Task: estimate the r2SCAN+rVV10 result for monoclinic C8H6N2S3 (space group P2_1/c, no. 14).
Answer: electrons per atom (filled shells, S 3p) 4.1 and band centre from the valence band top (filled shells, S 3p) -2.58 eV

Task: estimate the r2SCAN result for RbPdAlF6 (space group Pnma).
Answer: bulk modulus 41 GPa

Q: What does r2SCAN give for tetragonal Sc-Mg-Pd compound Sc2MgPd2 (space group P4/mbm, no. 127)?
A: The states at the Fermi level per eV per atom of its element (Sc 3d) is 1.22 and the states at the Fermi level per eV per atom of its element (Pd 4d) is 0.13.

Q: What does HSE06 give for K3H5P4O14 (space group C2/c)?
A: The computed band gap is 7.3 eV.

Task: estimate the r2SCAN result for rhombohedral La-Ni-Ag compound La3Ni7Ag2 (space group R-3m, no. 166).
Answer: electrons per atom (filled shells, La 5d) 2.5, band centre from the Fermi level (filled shells, La 5d) -2.68 eV, electrons per atom (filled shells, La 4f) 0.2, band centre from the Fermi level (filled shells, La 4f) -1.86 eV, electrons per atom (filled shells, Ni 3d) 8.9 and band centre from the Fermi level (filled shells, Ni 3d) -1.70 eV

Task: estimate the r2SCAN result for cubic potassium scandium gallium fluoride K2ScGaF6 (space group Fm-3m, no. 225).
Answer: nearest neighbours (Sc–F) 2.01 Å, nearest neighbours (Ga–F) 2.43 Å and nearest neighbours (K–F) 3.14 Å

Task: estimate the HSE06 result for monoclinic AgAs3S5 (space group C2/m, no. 12).
Answer: computed least direct gap 0.87 eV and computed band gap with spin-orbit coupling 0.85 eV

Task: estimate the HSE06 result for trigonal lithium plutonium fluoride Li2PuF6 (space group P-31m, no. 162).
Answer: computed least direct gap 3.88 eV

Q: What does r2SCAN give for Ta5Ru (space group C2/m)?
A: The absorption of a small sphere in water (400 to 700 nm) is 11 μm²/μm³ and the absorption of a small sphere in water (700 to 1350 nm) is 4.3 μm²/μm³.

Task: estimate the r2SCAN result for tetragonal lanthanum cobalt ruthenium boride LaCoRuB2 (space group I-4m2, no. 119).
Answer: states at the Fermi level 0.24 per eV per atom

Q: What does r2SCAN give for monoclinic Y-Sc-Mg compound Y2ScMg8 (space group C2/m, no. 12)?
A: The states at the Fermi level per eV per atom of its element (Y 4d) is 1.26 and the states at the Fermi level per eV per atom of its element (Sc 3d) is 1.29.

Task: estimate the r2SCAN with spin–orbit coupling result for anti-Ruddlesden-Popper Sr4Sb2O (space group I4/mmm).
Answer: valence split off energy 0.55 eV, valence spin splitting 0.00 meV, valence spin splitting coefficient α 0.00 eV Å, conduction spin splitting 0.00 meV and conduction spin splitting coefficient α 0.00 eV Å

Task: estimate the r2SCAN result for tetragonal Sc-In-Bi compound Sc5In2Bi (space group I4/mcm, no. 140).
Answer: permittivity at 633 nm (ε1) -0.88 and permittivity at 633 nm (ε2) 16

Task: estimate the r2SCAN+U+rVV10 result for CoSnBr6 (space group C2/c).
Answer: mean Bader basin volume (Co) 11.5 Å³, mean Bader basin volume (Sn) 14.6 Å³ and mean Bader basin volume (Br) 34.0 Å³

Task: estimate the r2SCAN result for WNi2Rh3 (space group Cmmm).
Answer: computed band gap 0.0 eV

Q: What does r2SCAN give for SrMg6Ga2 (space group P4/mmm)?
A: The shear modulus is 26.1 GPa, the Young's modulus is 64.9 GPa, the Poisson ratio is 0.24, the density is 2.93 g/cm³, the hydrostatic bulk modulus is 42.0 GPa and the universal anisotropy index is 1.2.